DFT results

cubic CdSe (space group F$\bar{4}$3m), Zn substitutional on Cd (Zn$_{Cd}$), substituted fraction x = 1/16 by GGA-PBEsol -> substitution energy -0.14 eV
AgTaS3 (space group Cmcm), Re substituting for Ta, 1 in 6 by GGA-PBE -> substitution energy 3.26 eV
TaSe2 (space group P63/mmc), V substituting for Ta, 1 in 8 by PBE+D3(BJ) -> substitution energy 0.39 eV
Sr3HfTi2O9 (space group Cmmm), Bi substituting for Ti, 1 in 4 by GGA-PBE (remark: doubtful: it includes the strain energy of another functional's geometry) -> substitution energy 8.43 eV